PBE predicts that TiAlN (#157) has an electronic density of states near the Fermi level (within about 0.2 eV) of 0.412 states/eV per atom.

WC gives WCu (#129) (using the TiCu cell parameters) an electronic density of states near the Fermi level (within about 0.2 eV) of 0.666 states/eV per atom and a ⟨vF⟩ of 3.586 10⁵ m/s.

MS2 gives Pt₂Pd₃Ge₂V₃ (#156) an electronic density of states near the Fermi level (within about 0.2 eV) of 0.731 states/eV per atom, a spin polarisation in the vicinity of the Fermi level of 10.18 % and a largest single-site spin moment (m_max) of 2.194 μB.

r2SCAN gives ZrHf₂TiSi₄ (#25) (using the ZrNb₂TiSi₄ cell parameters) (remark: doubtful: the k-mesh, or the interpolation on it, may be too coarse) an electronic density of states near the Fermi level (within about 0.2 eV) of 0.389 states/eV per atom.

LDA predicts that NiAs-type SnCu (uniaxial strain ε = +0.5% along [0001]) has an electronic density of states near the Fermi level (within about 0.2 eV) of 0.322 states/eV per atom, a ⟨vF⟩ of 11.19 10⁵ m/s, an energy relative to the unstrained structure of 0.289 meV/atom and a uniaxial stress (tension positive) of 0.808 GPa.

PBEsol gives HfRhGe (#189) ((101̄0) in-plane biaxial strain of -3%) an electronic density of states near the Fermi level (within about 0.2 eV) of 0.702 states/eV per atom, an energy relative to the unstrained structure of 28.74 meV/atom and a mean in-plane stress (negative in compression) of -9.790 GPa.

LDA predicts that Ti5NiBSi2 (Amm2) has an electronic density of states near the Fermi level (within about 0.2 eV) of 0.952 states/eV per atom.

PBE gives CrWN₂ (#187) ((0001) in-plane biaxial strain of -0.5%) an electronic density of states near the Fermi level (within about 0.2 eV) of 0.780 states/eV per atom, a ⟨vF⟩ of 3.417 10⁵ m/s, a spin polarisation in the vicinity of the Fermi level of 14.86 % and a largest single-site spin moment (m_max) of 0.383 μB.

vdW-DF predicts that ZrReS₄ (#187) has an electronic density of states near the Fermi level (within about 0.2 eV) of 0.515 states/eV per atom and a largest single-site spin moment (m_max) of 0.000 μB.

PBE gives a 2D sheet of Cu₃Ga₃Se₂STe₃ an electronic density of states near the Fermi level (within about 0.2 eV) of 0.379 states/eV per atom.

r2SCAN gives WMoN2 (Pmm2) (-0.75% uniaxial strain along [100]) an electronic density of states near the Fermi level (within about 0.2 eV) of 0.504 states/eV per atom, a ⟨vF⟩ of 5.598 10⁵ m/s, an energy relative to the unstrained structure of 1.041 meV/atom and a uniaxial stress (tension positive) of -4.226 GPa.

PBEsol predicts that Na2NF (P-6m2) (at 5 GPa) has an electronic density of states near the Fermi level (within about 0.2 eV) of 0.253 states/eV per atom.